Computed values

tetragonal Sn4BiTe3 [#139] / r2SCAN+rVV10 / width of hyperbolic range: 0.00 eV / mean interband ε2 from 800 to 2500 nm: 62
orthorhombic GaAuY [#62] / r²SCAN / absorption of a small sphere in water (400 to 700 nm): 20 μm²/μm³ / absorption of a small sphere in water (700 to 1350 nm): 6.0 μm²/μm³
rhombohedral NpHgRb2Cl6 [#146] / r2SCAN+U / energy above hull: 103 meV/atom / density: 3.34 g/cm³
tetragonal Na3AsS4 [#114] / r²SCAN / nearest neighbours (As–S): 2.18 Å / nearest neighbours (Na–S): 2.84 Å